Computed values

[DFT-r2SCAN] alpha-RbN3 [I4/mcm]: net magnetic moment μ = 0.00 μB per atom